Calculated properties

* an intermediate of the gas-phase ligand exchange TaF5 + TiCl4 → TaClF4 + TiCl3F, singlet, with both the old and the new bonds: ωB97X-D3(BJ) entropy difference ΔS vs. free reactants (298 K, 1 bar) -167.5 J/(mol K), fluorine–titanium interatomic distance for the additional bond joining the reactants 2.13 Å, F-Ti Mayer bond order (extra bond between the reactants) 0.32, sum of Hirshfeld charges on the atoms of the first reactant 0.01 e
* reaction Si2H6* → 2 SiH3* on Si-terminated C54-TiSi2(111) precovered with 8.8 Si per nm², periodic surface cell of 1.36 square nanometres: r2SCAN+rVV10//rev-vdW-DF2 (remark: the same calculation in rev-vdW-DF2 missed its lab check on clean surfaces' barriers) activation energy from the adsorbed reactant 0.89 eV, activation energy of the reverse reaction from the separately adsorbed products 1.94 eV, TS energy vs. gas-phase reactant 0.55 eV
* polar orthorhombic (Pca21) ZrO2 with Y on 6.25% of the cation sites and compensating vacancies on 1.56% of the O sites, ε = +2% (biaxial), (001) film, Zr30Y2O63 SQS supercell, uniform P reversal, spacer and polar layers trading places: r2SCAN+rVV10 (remark: not checked against measurements) energy difference between the reversed and initial states at fixed dopant positions 9.4 meV per formula unit, c-axis spontaneous polarization, half the polarization change on switching 40.4 μC cm⁻²
* Si(001)-(2×1)-Cl surface, one C atom located just below the surface reaction site, reaction GeH4(g) + Cl* → H* + GeH3Cl(g) (exchange with a surface group; the two bonds swap partners) at a surface Si atom, 2.36 nm² simulation cell: transition-state theory on ωB97M-V//r2SCAN+rVV10 (remark: not checked against measurements) lg(r/s⁻¹) per free surface site, gas → TS, 1 Torr, 400 °C -8.7, lg(r/s⁻¹) per free surface site, gas → TS, 1 Torr, 600 °C -6.0, lg(r/s⁻¹) per free surface site, gas → TS, 1 Torr, 800 °C -4.3, lg(r/s⁻¹) per free surface site, gas → TS, 1 Torr, 1000 °C -3.1
* Al adatom on free-standing 1L 1H-WSe2 with a V_W + 3V_Se defect complex of adjacent sites, cut from the upper face, at its most stable site: r2SCAN+rVV10 z − z_mid, with z_mid the mid-plane of the sheet 0.00 Å, Bader partial charge of aluminum 1.77 e, m_Hirshfeld(Al) 0.04 Bohr magnetons, net magnetic moment (spin) 1 Bohr magnetons, shortest Al-Se distance 2.44 Å, shortest Al-W distance 2.71 Å
* amorphous In-Zn oxide (In:Zn = 1:1), In atom (with a share of the trapped electrons; neighbours O at 2.10, 2.20, 2.27 and 2.43 Å; nearest metal Zn at 2.65 Å; 2.84 Å from the defect) at interstitial H (charge -1; as a hydroxyl; nearest metals Zn at 2.3 Å, In at 2.5 Å, In at 2.6 Å, In at 2.8 Å and In at 2.8 Å): LAK on r2SCAN geometries (remark: such values missed their lab check, which had only other elements; a learned potential made the glass; metals trap two of the electrons, and in HSE06 such forms are almost never as stable as charge +1; includes a lasting rearrangement of the glass) ¹¹⁵In NQCC (C_Q) -376 MHz, η_Q 0.38
* gaseous CH3CH(CH3)CH3: PBE0-D3(BJ) molecular dipole moment 0.14 D, HOMO energy -8.97 eV, theoretical H-L gap 8.84 eV, zero-point vibration energy 345.4 kJ mol⁻¹, S°(298 K) 293 J/(mol K)
* amorphous InGaZnO4 of low density (5.53 g/cm³), 96 O atoms, defect-free, quenched sample 1: r2SCAN with semicore states (remark: such values missed their lab check; a learned potential made the glass) avg. ¹⁷O QCC magnitude (C_Q, all sites) 3.73 MHz, ⟨abs(C_Q)⟩ of ¹⁷O over the 51 sites with 3 metal–O bonds each 4.79 MHz, ⟨abs(C_Q)⟩ of ¹⁷O over the 45 sites with 4 metal–O bonds each 2.52 MHz
* the transition state of the gas-phase oxidative addition Rh(C2H4)Cp + CH4 → RhH(C2H4)(CH3)Cp, singlet path: ωB97X-D3(BJ) modulus of the imaginary frequency ω‡ 793 cm⁻¹, sum of Hirshfeld charges on the atoms of the first reactant 0.08 e
* wurtzite-structure ZnO with 8.33% cation-site occupancy by aluminum and 4.17% charge-compensating metal-site vacancies, fully relaxed Zn42Al4O48 supercell, one special quasi-random structure: hybrid DFT (HSE06) (remark: the same calculation in r2SCAN+rVV10 missed its lab check) ε_∞ perpendicular to c 3.54, ion-clamped dielectric constant parallel to c 3.59
* aqueous cleavage of the Si-O bond of Si(OSiH3)2(SiH3)-OSiH3 (a cluster model of silicon's native oxide) by water, neat H₂O, associative path, 3 added explicit H₂O: B3LYP-D4/C-PCM (remark: this method missed its lab check) free energy difference at 25 °C between the two points that fix the ωB97M-V barrier (upper minus lower) 104.1 kJ mol⁻¹
* a Si dangling bond (backed by two Si and one O) with added H near the interface of HfO2/nitrided SiO2 on Si(001), 0.4 Å into the Si from interface 4, the lower (001) face of Si against SiO2: DFT (r2SCAN) (remark: one site in one model; this method missed its lab check) length of the Si-H bond, charge 0 1.486 Å, Si-H stretch harmonic vibrational frequency in the 0 charge state 2189 cm⁻¹, anharmonic Si–H stretching frequency, charge state 0 2120 cm⁻¹, harmonic vibrational frequency of the Si-D stretch, charge 0 1575 cm⁻¹, anharmonic Si-deuterium stretching vibrational frequency in the 0 charge state 1539 cm⁻¹
* Si(100)-(2×1), with one H on each dimer atom versus amorphous Si3N4 with 4.3 NH2 and 4.3 NH per nm², initial uptake of Si2Cl6 with no inhibitor, partial pressure of the precursor: 10 Pa: transition-state theory on r2SCAN+rVV10 (no better than guessing on published processes) (remark: this method missed its lab check on sticking probabilities; first steps on ideal surfaces, not a film's selectivity; one patch of a glass that a learned potential made; the limits are for a further step that takes 1 s or no time; the slab has a lower form; this approach missed its lab check on selectivity) lower bound of the common logarithm of the H-terminated Si to Si3N4 uptake-rate ratio at T = 250 °C -17.0, lower bound of the common logarithm of the H-terminated Si to Si3N4 uptake-rate ratio at T = 400 °C -12.8, lower bound of the common logarithm of the H-terminated Si to Si3N4 uptake-rate ratio at T = 550 °C -10.1, upper-bound log10 relative uptake rate on H-passivated Si with respect to Si3N4 at 250 °C -13.9, upper-bound log10 relative uptake rate on H-passivated Si with respect to Si3N4 at 400 °C -10.3, upper-bound log10 relative uptake rate on H-passivated Si with respect to Si3N4 at 550 °C -8.1
* a-Si3N4 with 4.3 NH2 sites and 4.3 NH sites per nm² of surface, surface Si atom (bonded to 3 N, and to O of the adsorbate; 1.4 Å below the adsorbate-free surface's top heavy atom) beside reacted CF3COOH (split into C2F3O2 (on Si) and H (on N)), θ = 0.86 nm⁻²: r2SCAN on r2SCAN+rVV10 geometries (remark: one small patch, and a learned potential made the glass; the surface is metastable, as it has a lower form; other products may be lower) atoms-in-molecules (AIM) charge on Si in the ground state 3.12 e, QTAIM charge of Si in the presence of the core hole, including the hole's charge 3.15 e
* the gas-phase dissociative ionization e⁻ + GeH3(NHtBu) → GeH2(NHtBu) + H⁺ + 2 e⁻: r2SCAN-D4//ωB97X-D3(BJ) (remark: not checked against measurements) minimum energy thermochemically required for the reaction at 0 K 16.83 eV
* O_i in a-In-Ga-Zn-O (In:Ga:Zn = 4:2:3), where, in charge state 0, a peroxide bond joins an O with 2.11 and 2.29 Å bonds to In and an O with 2.17 and 2.21 Å bonds to In, E_F at the conduction band bottom, referenced to half the energy of O2: DFT (r2SCAN) (remark: a learned potential made the glass; not checked against measurements, and a related check on crystals missed; a single hole may be bound too weakly; one site in one model) E_form, charge state -1 0.52 eV
* amorphous SiO2 film surface with an areal OH density of 4.1/nm², reaction O-H* + Hf(OiPr)4 → O-Hf(OiPr)3* + iPrOH (Hf(OiPr)4 = tetraisopropoxohafnium) at a full inhibitor layer of bis(dimethylamino)dimethylsilane (bound by SiMe2(NMe2)2 + H* → SiC4H12N* + C2H7N; 2.1 per nm²), 1.45 nm² periodic slab model: HSE06-D3(BJ)//r2SCAN+rVV10 (remark: not checked against measurements; one patch of a glass that a learned potential made; the separated products may be too high; the slab has a lower form) ΔE, separated reactants → separated products -0.26 eV
* the reaction AlH3(N(CH3)3)* → AlH2(N(CH3)3)* + H* on Ru(0001) precovered with 13.8 Al per nm², 1.02 nm² cell: r2SCAN+rVV10//rev-vdW-DF2 (remark: the same calculation in rev-vdW-DF2 missed its lab check on clean surfaces' barriers; the surface itself rearranges; no saddle, as the path falls straight to the products; further bonds break past the saddle; the top lies below the separated reactants or products) E_max of the proposed path vs. gas-phase reactant -1.58 eV
* Si-I, B–Cr complex (B_Si–Cr_i), charge 0, spin 5/2, about C3v symmetry, nucleus: Si with 1 B at 2.16 Å, 3 Si at 2.37 to 2.46 Å and 1 Cr at 2.59 Å, 2.59 Å from the atom with the most spin, mean of 3 alike: PBEsol on HSE06 geometries (remark: the isotropic part lacks core polarization) ²⁹Si isotropic hyperfine coupling constant 3.22 MHz, axial spin-dipolar term b of the ²⁹Si A-tensor (A∥ = a_iso + 2b) -1.76 MHz
* monoclinic HfO2 [P21/c, No. 14], Be atom occupying a Hf lattice site (Be_Hf), net magnetization 0 μB (q = 0), 1 μB (q = -1), metastable geometry for q = -1: DD-r2SCAN (remark: it has rearranged away from the named sites; the same atoms are lower as another defect; one charge is never the lowest (negative U); one vibration describes it poorly; such values missed their lab check) accepting-mode phonon energy ħΩ for charge state 0, along the 0/-1 configuration coordinate 88 meV, S (q = -1, from the q = 0 geometry) 130, accepting-mode phonon energy ħΩ for charge state -1, along the 0/-1 configuration coordinate 32 meV
* a single Ag adatom at a close-packed step of Mo(110): transition-state theory on RPBE with r2SCAN+rVV10's prefactor (remark: the same calculation in r2SCAN+rVV10 missed its lab check on barriers; only a scale, as the barrier is under 3 kT) terrace hopping rate per path at 250 °C 3.9e+10 s⁻¹, terrace hopping rate per path at 400 °C 7.3e+10 s⁻¹
* a shorted capacitor of polar (Pca21) Hf0.5Zr0.5O2 (001) between Zr(0001) electrodes, 8 cation planes thick, ordered alloy, hcp Zr strained to fit the film, abrupt single-domain model, polarization counted from cubic fluorite: PBEsol with a finer k-mesh on r2SCAN+rVV10 geometries (remark: the same calculation in r2SCAN+rVV10 missed its lab check; the electrode is strained by up to 6.6%; an electrode reconstructed; includes any change in the interface's bonding) n-type Schottky barrier for P away from the electrode relative to P toward it -0.43 eV
* one Mg atom on free-standing graphene with a divacancy: rev-vdW-DF2 on r2SCAN+rVV10 geometries (remark: the same calculation in r2SCAN+rVV10 missed its lab check) E_bind at the most favourable binding site, free-atom reference, positive when bound 1.09 eV, penetration transition-state energy vs. free atom -0.62 eV, energy of the most strongly bound site measured from the adatom state on the pristine sheet -0.94 eV, energy relative to an adatom on the pristine sheet at the transition state for passing through -0.46 eV
* wurtzite-structure AlN with 6.25% cation-site occupancy by silicon and 2.08% charge-compensating metal-site vacancies, (0001) layer biaxially strained by +2%, one Al44Si3N48 quasirandom cell, no configurational averaging: DFT (LDA) (remark: not checked against measurements) κ_⊥ (static, perpendicular to c, fixed strain) 8.59, static dielectric constant along c at fixed strain 10.25